Task: estimate the r2SCAN meta-GGA result for InZn$_8$Ni$_4$ (space group #139).
Answer: lightness (L*) 79, color coordinate a* -1, b* (CIELAB color) 1 and C* value in CIELAB color space 1

Q: What does r2SCAN meta-GGA give for CeTcSi (space group Pnma)?
A: The lightness (L*) is 79, the color coordinate a* is 0.00, the b* (CIELAB color) is 2 and the C* value in CIELAB color space is 2.

Q: What does r²SCAN+rVV10 give for AsP2 (space group C2/m)?
A: The lightness (L*) is 65, the color coordinate a* is 1, the b* (CIELAB color) is -3 and the C* value in CIELAB color space is 3.

Task: estimate the r2SCAN meta-GGA result for Pd$_{12}$TaY$_3$ (space group #123).
Answer: lightness (L*) 79, color coordinate a* 2, b* (CIELAB color) 0.00 and C* value in CIELAB color space 2

Task: estimate the r2SCAN meta-GGA result for RhMgSr (space group #129).
Answer: lightness (L*) 79, color coordinate a* -3, b* (CIELAB color) 4 and C* value in CIELAB color space 5

Q: What does r2SCAN meta-GGA give for Al$_2$InMg$_9$ (space group #123)?
A: The lightness (L*) is 93, the color coordinate a* is -1, the b* (CIELAB color) is -1 and the C* value in CIELAB color space is 1.

Task: estimate the r2SCAN meta-GGA result for PtAuZn2 (space group I4/mmm).
Answer: lightness (L*) 80, color coordinate a* 7, b* (CIELAB color) 13 and C* value in CIELAB color space 15

Q: What does r²SCAN+rVV10 give for Rh$_2$Y$_6$AsTe$_3$ (space group #12)?
A: The lightness (L*) is 69, the color coordinate a* is -2, the b* (CIELAB color) is -2 and the C* value in CIELAB color space is 3.

Task: estimate the r2SCAN meta-GGA result for Hf5TaRu4 (space group P4/mmm).
Answer: lightness (L*) 77, color coordinate a* 1, b* (CIELAB color) 5 and C* value in CIELAB color space 5

Q: What does r2SCAN meta-GGA give for CeYBiO2 (space group I4mm)?
A: The lightness (L*) is 55, the color coordinate a* is 7, the b* (CIELAB color) is -1 and the C* value in CIELAB color space is 7.

Task: estimate the r2SCAN meta-GGA result for ScNiRuGa (space group F-43m).
Answer: lightness (L*) 72, color coordinate a* 4, b* (CIELAB color) -2 and C* value in CIELAB color space 4

Task: estimate the r2SCAN meta-GGA result for RhY$_2$Ge$_2$ (space group #127).
Answer: lightness (L*) 74, color coordinate a* 1, b* (CIELAB color) 0.00 and C* value in CIELAB color space 1

Q: What does r²SCAN+rVV10 give for Cu2ZnGeTe4 (space group I-42m)?
A: The lightness (L*) is 64, the color coordinate a* is -4, the b* (CIELAB color) is -4 and the C* value in CIELAB color space is 5.

Q: What does r2SCAN meta-GGA give for Pd$_3$IrGe$_4$ (space group #6)?
A: The lightness (L*) is 77, the color coordinate a* is -1, the b* (CIELAB color) is 1 and the C* value in CIELAB color space is 1.

Task: estimate the r2SCAN meta-GGA result for GaAuLaCa (space group #216).
Answer: lightness (L*) 83, color coordinate a* -2, b* (CIELAB color) 1 and C* value in CIELAB color space 3

Task: estimate the r2SCAN meta-GGA result for Ca2Zn4In3Al (space group P-4m2).
Answer: lightness (L*) 82, color coordinate a* 1, b* (CIELAB color) 3 and C* value in CIELAB color space 3

Task: estimate the r2SCAN meta-GGA result for Ga$_7$Pd$_5$La (space group #44).
Answer: lightness (L*) 79, color coordinate a* 1, b* (CIELAB color) 5 and C* value in CIELAB color space 5

Task: estimate the r2SCAN meta-GGA result for PdSmAs (space group #186).
Answer: lightness (L*) 77, color coordinate a* -2, b* (CIELAB color) 11 and C* value in CIELAB color space 11

Q: What does r2SCAN meta-GGA give for SnPd$_8$As$_2$ (space group #12)?
A: The lightness (L*) is 79, the color coordinate a* is -3, the b* (CIELAB color) is 7 and the C* value in CIELAB color space is 8.

Task: estimate the r2SCAN meta-GGA result for Al$_5$Ga$_2$La$_2$ (space group #123).
Answer: lightness (L*) 85, color coordinate a* -2, b* (CIELAB color) -1 and C* value in CIELAB color space 2

Q: What does r2SCAN meta-GGA give for V$_3$Nb$_3$B$_4$ (space group #38)?
A: The lightness (L*) is 78, the color coordinate a* is 1, the b* (CIELAB color) is 3 and the C* value in CIELAB color space is 3.

Q: What does r²SCAN+rVV10 give for NbZrSe$_4$ (space group #12)?
A: The lightness (L*) is 65, the color coordinate a* is 1, the b* (CIELAB color) is 14 and the C* value in CIELAB color space is 14.

Task: estimate the r2SCAN meta-GGA result for Zn$_5$Pd$_6$Zr (space group #65).
Answer: lightness (L*) 79, color coordinate a* 3, b* (CIELAB color) 2 and C* value in CIELAB color space 3

Task: estimate the r2SCAN meta-GGA result for Ga$_2$Nb$_2$Ti (space group #127).
Answer: lightness (L*) 74, color coordinate a* 2, b* (CIELAB color) -1 and C* value in CIELAB color space 2

Task: estimate the r2SCAN meta-GGA result for CuMgBa (space group #139).
Answer: lightness (L*) 83, color coordinate a* 2, b* (CIELAB color) 3 and C* value in CIELAB color space 3

Q: What does r2SCAN meta-GGA give for Rh5Ge3 (space group Pbam)?
A: The lightness (L*) is 80, the color coordinate a* is 0.00, the b* (CIELAB color) is 3 and the C* value in CIELAB color space is 3.

Q: What does r2SCAN meta-GGA give for TaHfGe (space group #62)?
A: The lightness (L*) is 76, the color coordinate a* is 0.00, the b* (CIELAB color) is 4 and the C* value in CIELAB color space is 4.

Task: estimate the r2SCAN meta-GGA result for SnAl$_3$Ca$_2$ (space group #166).
Answer: lightness (L*) 81, color coordinate a* 2, b* (CIELAB color) 3 and C* value in CIELAB color space 3

Q: What does r2SCAN meta-GGA give for Mn$_3$V$_3$Si$_2$ (space group #155)?
A: The lightness (L*) is 81, the color coordinate a* is -1, the b* (CIELAB color) is 1 and the C* value in CIELAB color space is 1.

Task: estimate the r2SCAN meta-GGA result for Pd$_{12}$WMg$_3$ (space group #123).
Answer: lightness (L*) 81, color coordinate a* 4, b* (CIELAB color) 1 and C* value in CIELAB color space 4

Task: estimate the r2SCAN meta-GGA result for MgAu6Zn2 (space group P-3m1).
Answer: lightness (L*) 90, color coordinate a* 3, b* (CIELAB color) 10 and C* value in CIELAB color space 11

Q: What does r2SCAN meta-GGA give for Pd8AuAl2 (space group Immm)?
A: The lightness (L*) is 82, the color coordinate a* is 0.00, the b* (CIELAB color) is 3 and the C* value in CIELAB color space is 3.